When tetragonal BeGeLi2O4 (space group I-4) is calculated with r2SCAN shifted to the HSE06 gap, the refractive index at 589 nm (across c) is 1.69 and the refractive index at 589 nm (along c) is 1.71. When monoclinic rubidium neodymium actinium selenide (Rb3Nd2AcSe6) (space group C2/m) is calculated with r2SCAN+rVV10, the volume is 33.4 Å³ per atom. When Ag2CrO4 (space group I-42m) is calculated with r2SCAN, the electrons per atom (filled shells, Ag 4d) is 9.8, the band centre from the valence band top (filled shells, Ag 4d) is -1.77 eV, the electrons per atom (filled shells, Cr 3d) is 4.0, the band centre from the valence band top (filled shells, Cr 3d) is -4.65 eV, the electrons per atom (filled shells, O 2p) is 4.8 and the band centre from the valence band top (filled shells, O 2p) is -3.60 eV. We ran r2SCAN on rhombohedral intermetallic SrNi3 (space group R-3m) and found that its magnetisation is 0.14 T and its spin polarisation at Fermi level is -36 %. We ran r2SCAN on Rh2PtZn3 (space group P4/mmm) and found that its states at the Fermi level is 0.33 per eV per atom. We ran r2SCAN on orthorhombic barium strontium silicide (Ba3SrSi2) (space group Pmc21) and found that its bulk modulus is 24 GPa. We ran r2SCAN+U on In2GaCrO6 (space group R3) and found that its volume is 11.0 Å³ per atom. We ran r2SCAN on Ba3LaAl2O8 (space group P2/c) and found that its electron density of states mass is 9.7 m_e, its effective density of conduction states at 300 K is 7.5e+20 per cm³, its distance to the next conduction band of its spin is 0.04 eV, its hole mass is 9.7 m_e, its hole density of states mass is 11 m_e and its effective density of valence states at 300 K is 8.6e+20 per cm³. We ran r2SCAN on tetragonal intermetallic Rh8Zn (space group I4/mmm) and found that its interband ε2 (0.5 eV) is 249, its interband ε2 (0.75 eV) is 119, its interband ε2 (1 eV) is 85, its interband ε2 (1.25 eV) is 64, its interband ε2 (1.5 eV) is 47 and its interband ε2 (2 eV) is 29. When MnRhZn6 (space group P-6m2) is calculated with r2SCAN, the formation energy is -0.22 eV per atom. When orthorhombic IO2U (space group Cmcm) is calculated with r2SCAN+rVV10, the field gradient Vzz (I) is -23.7 ×10²¹ V/m², the field gradient's asymmetry (I) is 0.12, the quadrupole coupling size (I) is 394 MHz and the highest NQR line (I) is 118 MHz. We ran r2SCAN+rVV10 on TlGdP2S6 (space group P21) and found that its nearest neighbours (P–S) is 1.98 Å, its nearest neighbours (Gd–S) is 2.88 Å and its nearest neighbours (Tl–S) is 3.12 Å.